DFT results

orthorhombic AgLaTe$_{2}$ (Amm2) by r²SCAN+rVV10 -> VB1–VB2 splitting 0.25 eV
monoclinic C$_{11}$H$_{11}$NO$_{2}$ (P2$_{1}$/m) by r²SCAN+rVV10 -> VB1–VB2 splitting 0.33 eV
triclinic PbAgAsO$_{4}$ (P$\bar{1}$) by r²SCAN -> VB1–VB2 splitting 0.48 eV
monoclinic Rb$_{2}$GeO$_{2}$Se (C2/m) by r²SCAN+rVV10 -> VB1–VB2 splitting 0.01 eV
SrYCuTe₂Se (Cmcm) by r²SCAN+rVV10 -> VB1–VB2 splitting 0.00 eV
orthorhombic indium sesquiselenide (Imm2) by r²SCAN+rVV10 -> VB1–VB2 splitting 0.72 eV
monoclinic dialuminum trisulfide (C2/m) by r²SCAN -> VB1–VB2 splitting 0.04 eV
double perovskite ReSr$_{2}$LiO$_{6}$ (Fm$\bar{3}$m) by r²SCAN -> VB1–VB2 splitting 0.00 eV
orthorhombic HfRb$_{2}$S$_{4}$ (Pbca) by r²SCAN+rVV10 -> VB1–VB2 splitting 0.00 eV
tetragonal TcNaK$_{2}$O$_{4}$ (I$\bar{4}$) by r²SCAN -> VB1–VB2 splitting 2.67 eV
cubic K3Sb (Fm-3m) by r²SCAN+rVV10 -> VB1–VB2 splitting 0.00 eV
NiZrGe half-Heusler by r²SCAN -> VB1–VB2 splitting 0.00 eV
orthorhombic C$_{8}$H$_{6}$Br$_{2}$O (P2$_{1}$2$_{1}$2$_{1}$) by r²SCAN+rVV10 -> VB1–VB2 splitting 0.00 eV
monoclinic NbAlBaO$_{5}$ (C2/c) by r²SCAN -> VB1–VB2 splitting 0.07 eV
cubic SnNiScLi (F$\bar{4}$3m) by r²SCAN -> VB1–VB2 splitting 0.25 eV
triclinic Ti$_{12}$Bi$_{13}$La$_{3}$O$_{48}$ (P1) by r²SCAN -> VB1–VB2 splitting 0.02 eV
triclinic C$_{12}$H$_{18}$N$_{4}$O$_{6}$U (P$\bar{1}$) by r²SCAN+rVV10 -> VB1–VB2 splitting 0.06 eV
monoclinic K$_{3}$RbCs$_{2}$F$_{6}$ (C2/m) by r²SCAN -> VB1–VB2 splitting 0.00 eV
Na2HgGeO4 (Pmn21) by r²SCAN -> VB1–VB2 splitting 0.00 eV
triclinic C$_{9}$H$_{14}$N$_{4}$NiS$_{4}$ (P$\bar{1}$) by r²SCAN+rVV10 -> VB1–VB2 splitting 0.09 eV
Rb2CeSc2S6 (C2/m) by r²SCAN+rVV10 -> VB1–VB2 splitting 0.00 eV
PbHf3O8 (P2) by r²SCAN -> VB1–VB2 splitting 0.01 eV
orthorhombic ScBa$_{3}$P$_{3}$ (Pnma) by r²SCAN+rVV10 -> VB1–VB2 splitting 0.00 eV
triclinic Ca$_{2}$Mg(PO$_{4}$)$_{2}$·2H$_{2}$O (P$\bar{1}$) by r²SCAN -> VB1–VB2 splitting 0.16 eV
monoclinic C$_{16}$H$_{12}$FeN$_{8}$ (C2/c) by r²SCAN+rVV10 -> VB1–VB2 splitting 0.08 eV
tetragonal Ti$_{4}$ZrSr$_{5}$O$_{15}$ (P4/mmm) by r²SCAN -> VB1–VB2 splitting 0.00 eV
rhombohedral YAg$_{2}$RbCl$_{6}$ (R3) by r²SCAN+rVV10 -> VB1–VB2 splitting 0.00 eV
rhombohedral C$_{22}$H$_{28}$Cl$_{6}$O$_{9}$ (R3m) by r²SCAN+rVV10 -> VB1–VB2 splitting 0.00 eV
trigonal MgNaTeI (P3m1) by r²SCAN+rVV10 -> VB1–VB2 splitting 0.00 eV
triclinic Cd$_{3}$O$_{6}$S (P$\bar{1}$) by r²SCAN -> VB1–VB2 splitting 0.17 eV
orthorhombic CdRb$_{2}$Br$_{3}$Cl (Immm) by r²SCAN+rVV10 -> VB1–VB2 splitting 0.01 eV
rhombohedral MgKP$_{3}$O$_{9}$ (R3) by r²SCAN -> VB1–VB2 splitting 0.00 eV